Compound	Symmetry	Theory	Magnetic moment per atom [Bohr magnetons per atom]
NaAg₂IrBr₈	P1̄, triclinic	r2SCAN+rVV10	0.0